Computed values

TASK run on near-interface V_O at the 4H-SiC(11-20)/SiO2 interface, 4.7 Å deep in the a-SiO2 layer measured from interface 2, bonded to 2 Si (remark: one site in one model; not converged with the cell's size; the same calculation in HSE06 missed its lab check) finished: transition level above valence band of 4H-SiC (+2/0) = 0.43 eV